DFT results

Zn2ZrF8 in C2/m, (100) surface, 9.4 Å film
functional: HSE
specific surface energy: 0.31 J m-2